First-principles data

Sr(N₃)₂ (No. 70) by r2SCAN with independent particles and HSE06's gap, at long wavelengths → long-wave birefringence by independent particles 0.608, long-wave refractive index by independent particles 1.86
CaVO₂ (No. 166) by r2SCAN+U with independent particles and r2SCAN+U's gap, at long wavelengths → long-wave birefringence by independent particles 0.098, long-wave refractive index by independent particles 2.22